Computed values

Q: What does HSE12 give for orthorhombic Ca₂PdNiZn (space group Imm2, #44) (external pressure of 5 GPa)?
A: The DOS within ~0.2 eV of E_F is 0.312 states/eV per atom.

Task: estimate the r²SCAN result for VS (space group P-6m2) (on the lattice of NbS).
Answer: DOS within ~0.2 eV of E_F 0.988 states/eV per atom and mean magnitude of the group velocity on the Fermi surface 2.821 10⁵ m/s

Q: What does vdW-DF-cx give for tetragonal CaAu₂In (space group P4/mmm, #123)?
A: The DOS within ~0.2 eV of E_F is 0.352 states/eV per atom, the mean magnitude of the group velocity on the Fermi surface is 9.049 10⁵ m/s, the G_H is 28.94 GPa, the Hill Young's modulus E_H is 77.08 GPa, the elastic stiffness c11 is 117.4 GPa and the elastic stiffness c12 is 44.93 GPa.

Task: estimate the HISS result for Ru2Ga2Ge (space group P-3m1).
Answer: DOS within ~0.2 eV of E_F 0.368 states/eV per atom